{"formula": "WMoO₆", "sg": "P1̄", "xc": "r2SCAN+U", "atomic volume [Å³/atom]": 13.5}
{"formula": "Li2In3Sn3", "sg": "R-3m", "xc": "r2SCAN", "atomic volume [Å³/atom]": 27.6}
{"formula": "MnNi4Al2Ge", "sg": "R-3m", "xc": "r2SCAN", "atomic volume [Å³/atom]": 11.9}
{"formula": "Zn₃Mn₃GeReN₈", "sg": "R3m", "xc": "r2SCAN", "atomic volume [Å³/atom]": 11.9}
{"formula": "ScNbMoC₃", "sg": "P3m1", "xc": "PBEsol", "atomic volume [Å³/atom]": 11.0}
{"formula": "MgAl₂SiN₄", "sg": "I4̄2m", "xc": "r2SCAN", "atomic volume [Å³/atom]": 10.5}
{"formula": "RuRhAl₄", "sg": "P4/mmm", "xc": "r2SCAN", "atomic volume [Å³/atom]": 13.8}
{"formula": "KCaBr₅", "sg": "Pnma", "xc": "HSEsol", "atomic volume [Å³/atom]": 37.9}
{"formula": "Na4CdP2", "sg": "Cc", "xc": "r2SCAN+rVV10", "atomic volume [Å³/atom]": 20.9}
{"formula": "Hg₂Ta₃Se₆", "sg": "P3m1", "xc": "PBEsol", "atomic volume [Å³/atom]": 22.8}
{"formula": "CaPt₂Be₂", "sg": "I4/mmm", "xc": "r2SCAN", "atomic volume [Å³/atom]": 15.6}
{"formula": "TlBiTe2", "sg": "Fd-3m", "xc": "r2SCAN+rVV10", "atomic volume [Å³/atom]": 34.5}